Task: estimate the LDA result for RaSrPd2O6 (space group P3m1) (remark: doubtful: it includes the strain energy of another functional's geometry).
Answer: mixing enthalpy with respect to P63mc RaPdO3 and P63mc SrPdO3 16.24 meV atom⁻¹

Q: What does PET-OMat-S (machine-learned potential) give for tetragonal intermetallic AlNb2Ru3 (space group P4/mmm, tetragonal)?
A: The G_Hill is 79.59 GPa, the E_Hill is 213.1 GPa, the elastic stiffness coefficient c11 is 298.4 GPa, the elastic stiffness coefficient c12 is 187.0 GPa, the elastic stiffness coefficient c13 is 170.3 GPa and the elastic stiffness coefficient c33 is 324.4 GPa.

Task: estimate the PBEsol result for monoclinic hafnium tungsten zirconium silicide (HfW2ZrSi4) (space group Pm, monoclinic).
Answer: density of states within about 0.2 eV of the Fermi energy 0.274 states/eV per atom, G_Hill 108.6 GPa, E_Hill 273.7 GPa, νH 0.260, speed of sound (longitudinal, polycrystalline) 5.774 km s⁻¹ and aggregate shear-wave velocity VS 3.288 km s⁻¹

Task: estimate the r²SCAN result for orthorhombic silver manganese zirconium selenide (Ag2MnZrSe4) (space group Fmm2, orthorhombic).
Answer: speed of sound (longitudinal, polycrystalline) 3.462 km s⁻¹, aggregate shear-wave velocity VS 1.289 km s⁻¹ and θD from the mean sound velocity 145.1 K

Q: What does vdW-DF3-opt2 give for monoclinic RbKI2O6 (space group Pm, monoclinic)?
A: The mh* (harmonic average over directions) is 0.499 m_e.

Task: estimate the PET-OMat-S (machine-learned potential) result for trigonal Cd3STe2 (space group P3m1, trigonal).
Answer: volume 33 A^3/atom

Task: estimate the HSE06 result for tetragonal La3Si2N3O4 (space group I-4m2, tetragonal).
Answer: volume 12 A^3/atom

Task: estimate the B1WC result for tetragonal LuScCu2O2Te2 (space group P4mm, tetragonal) (on the lattice of LuScCu2O2Se2).
Answer: computed bandgap 1.7 eV

Task: estimate the r²SCAN result for tetragonal MgCdSi2Sb4 (space group I-4, tetragonal) (remark: doubtful).
Answer: electron effective mass m* 0.19 m_e

Task: estimate the r2SCAN+D3(BJ)-ATM result for triclinic Na2YAuI5Br (space group P1, triclinic).
Answer: mh* (harmonic average over directions) 0.854 m_e

Q: What does r2SCAN+D3(BJ)-ATM give for rhombohedral sodium rhodium sulfide (NaRhS2) (space group R-3m, rhombohedral)?
A: The static εr is 13.

Q: What does r²SCAN give for tetragonal Cs5AuO2Se (space group P4/mmm, tetragonal)?
A: The static εr is 11.

Task: estimate the HSE06 result for trigonal strontium platinum tungsten oxide (SrPtWO6) (space group P312, trigonal).
Answer: computed bandgap 3.5 eV

Q: What does PBEsol give for hexagonal tantalum nitride (Ta2N) (space group P6_3/mmc, hexagonal)?
A: The density of states within about 0.2 eV of the Fermi energy is 0.493 states/eV per atom.

Task: estimate the HSE06 result for AlB4N5 (space group I-4m2) (-1% uniaxial strain along [110]).
Answer: computed bandgap 4.5 eV

Task: estimate the vdW-DF-cx result for rhombohedral strontium bismuth selenide (Sr3Bi2Se6) (space group R-3m, rhombohedral).
Answer: electron effective mass m* 0.24 m_e

Task: estimate the optB88-vdW result for orthorhombic Ga4NP2As (space group Pmm2, orthorhombic) (remark: doubtful: it includes the strain energy of another functional's geometry).
Answer: formation energy -0.3 eV atom⁻¹

Q: What does PET-OMAD-S (machine-learned potential) give for cubic lithium hafnium rhodium germanide (LiHfRhGe) (space group F-43m, cubic)?
A: The K0 is 144 GPa.

Task: estimate the r2SCAN+D3(BJ)-ATM result for tetragonal zinc oxide (ZnO) (space group I4/m, tetragonal).
Answer: computed Eg (direct) 1.515 eV
In the lab, ZnO (P63mc) shows a band gap of 3.3 eV (298 K).

Task: estimate the PBEsol result for tetragonal intermetallic PtNi4 (space group I4/m, tetragonal) (-4.5% uniaxial strain along [110]).
Answer: magnetization M 0.6 μB per atom

Task: estimate the PET-OMAD-S (machine-learned potential) result for monoclinic RbSbO2 (space group C2/c, monoclinic).
Answer: G_Hill 11.52 GPa, E_Hill 29.66 GPa, νH 0.287, speed of sound (longitudinal, polycrystalline) 2.845 km s⁻¹, aggregate shear-wave velocity VS 1.554 km s⁻¹ and θD from the mean sound velocity 187.6 K

Task: estimate the SevenNet-l3i5 (machine-learned potential) result for tetragonal SnIn2GeN4 (space group I-42m, tetragonal) (remark: doubtful: the cell is unstable against strain in DFT).
Answer: elastic stiffness coefficient c11 133.8 GPa, elastic stiffness coefficient c12 91.82 GPa, elastic stiffness coefficient c13 93.04 GPa, elastic stiffness coefficient c33 135.2 GPa and elastic stiffness coefficient c44 -29.80 GPa

Q: What does HSE06 give for orthorhombic ordered Hf0.5Zr0.5N (space group Pmma, orthorhombic)?
A: The density of states within about 0.2 eV of the Fermi energy is 0.189 states/eV per atom.

Task: estimate the r2SCAN+D3(BJ) result for La2CuSi (space group Fm-3m).
Answer: density of states within about 0.2 eV of the Fermi energy 0.843 states/eV per atom and average electron speed at the Fermi level 2.740 10⁵ m/s

Q: What does PET-OMat-S (machine-learned potential) give for rhombohedral ZnIn4As4S (space group R3m, rhombohedral)?
A: The formation energy is -0.3 eV atom⁻¹.

Task: estimate the PBEsol result for cubic barium zirconium titanium oxide (Ba2ZrTiO6) (space group Fm-3m, cubic) (+1.5% uniaxial strain along [111]).
Answer: wavenumber of the lowest-lying optical phonon at the Brillouin zone centre (negative if imaginary) 99.19 cm-1, average high-frequency dielectric constant 5.679, directionally averaged long-wavelength refractive index 2.383 and optical birefringence (extraordinary minus ordinary) 0.011

Q: What does MACE-MPA-0 (machine-learned potential) give for trigonal intermetallic RhNiCu (space group P3m1, trigonal)?
A: The wavenumber of the lowest-lying optical phonon at the Brillouin zone centre (negative if imaginary) is 101.8 cm-1.

Q: What does r²SCAN give for tetragonal intermetallic MgNbGa2 (space group P4/mmm, tetragonal)?
A: The elastic stiffness coefficient c13 is 83.44 GPa, the elastic stiffness coefficient c33 is 191.1 GPa, the elastic stiffness coefficient c44 is 75.28 GPa, the νH is 0.263, the speed of sound (longitudinal, polycrystalline) is 5.455 km s⁻¹ and the aggregate shear-wave velocity VS is 3.095 km s⁻¹.

Task: estimate the TPSSh result for orthorhombic In2AlBP4 (space group Amm2, orthorhombic).
Answer: computed bandgap 0.9 eV

Task: estimate the r2SCAN+D3(BJ)+SOC result for tetragonal cadmium mercury zinc telluride (CdHgZn2Te4) (space group P-42m, tetragonal).
Answer: electron effective mass m* 0.07 m_e

Task: estimate the PBEsol result for ZnAlBSe4 (space group I-4).
Answer: volume 21 A^3/atom

Q: What does HSE06 give for triclinic Zn3CdIn2P2N8 (space group P1, triclinic)?
A: The volume is 12 A^3/atom.